Task: estimate the r2SCAN with the gap of HSE06, with independent particles result for LiN4TiVZn (space group Pc, No. 7) (gap: HSE06).
Answer: film thickness required to reach an optical density of 3 at 193 nm 58 nm, thin-film refractive index (n) at λ = 193 nm 2.25 and 193 nm k value of the film 1.79

Q: What does r2SCAN, with independent particles give for IrLaSb3 (space group Pbcm, No. 57) (gap: HSE06)?
A: The film thickness required to reach an optical density of 3 at 193 nm is 48 nm, the thin-film refractive index (n) at λ = 193 nm is 1.55 and the 193 nm k value of the film is 2.28.

Task: estimate the r2SCAN with the gap of HSE06, with independent particles result for InO5Ti2 (space group C2/m, No. 12) (gap: HSE06).
Answer: film thickness required to reach an optical density of 3 at 193 nm 75 nm, thin-film refractive index (n) at λ = 193 nm 1.92 and 193 nm k value of the film 1.41

Task: estimate the r2SCAN, with independent particles result for B12Pa (space group Fm-3m, No. 225) (gap: HSE06).
Answer: film thickness required to reach an optical density of 3 at 193 nm 65 nm, thin-film refractive index (n) at λ = 193 nm 2.84 and 193 nm k value of the film 1.57

Task: estimate the r2SCAN with the gap of HSE06, with independent particles result for Ir2MgSb2Sc2 (space group P-4m2, No. 115) (gap: HSE06).
Answer: film thickness required to reach an optical density of 3 at 193 nm 38 nm, thin-film refractive index (n) at λ = 193 nm 1.97 and 193 nm k value of the film 2.74

Task: estimate the r2SCAN with the gap of HSE06, with independent particles result for Au3HP4Si4 (space group R3m, No. 160) (gap: HSE06).
Answer: film thickness required to reach an optical density of 3 at 193 nm 45 nm, thin-film refractive index (n) at λ = 193 nm 1.90 and 193 nm k value of the film 2.36

Task: estimate the r2SCAN with the gap of HSE06, with independent particles result for As6Ga2In4Sr3 (space group P6_3mc, No. 186) (gap: HSE06).
Answer: film thickness required to reach an optical density of 3 at 193 nm 51 nm, thin-film refractive index (n) at λ = 193 nm 0.99 and 193 nm k value of the film 2.23

Task: estimate the r2SCAN, with independent particles result for CaReB4 (space group Pbam) (gap: own).
Answer: film thickness required to reach an optical density of 3 at 193 nm 56 nm, thin-film refractive index (n) at λ = 193 nm 2.01 and 193 nm k value of the film 1.88

Q: What does r2SCAN, with independent particles give for UAu2Sn (space group I4/mmm) (gap: HSE06)?
A: The film thickness required to reach an optical density of 3 at 193 nm is 56 nm, the thin-film refractive index (n) at λ = 193 nm is 1.52 and the 193 nm k value of the film is 1.95.

Q: What does PBEsol, with independent particles give for Au2PaSn (space group Fm-3m, No. 225) (gap: HSE06)?
A: The film thickness required to reach an optical density of 3 at 193 nm is 48 nm, the thin-film refractive index (n) at λ = 193 nm is 1.56 and the 193 nm k value of the film is 2.24.

Task: estimate the r2SCAN, with independent particles result for Au6O30Pd19Pt2 (space group Immm, No. 71) (gap: HSE06).
Answer: film thickness required to reach an optical density of 3 at 193 nm 73 nm, thin-film refractive index (n) at λ = 193 nm 1.96 and 193 nm k value of the film 1.46

Task: estimate the r2SCAN, with independent particles result for AsLaO (space group Cmcm, No. 63) (gap: HSE06).
Answer: film thickness required to reach an optical density of 3 at 193 nm 56 nm, thin-film refractive index (n) at λ = 193 nm 2.09 and 193 nm k value of the film 1.88